Calculated properties

C vacancy near the interface of SiO2 on 4H-SiC(11-20), in 4H-SiC, 5.3 Å from interface 2, site coordinated by 4 Si by r2SCAN (remark: one site in one model; a metastable level in HSE06; the same calculation in HSE06 missed its lab check) → defect level (0/-1) above EV of 4H-SiC 2.34 eV, defect level (-1/-2) above EV of 4H-SiC 2.37 eV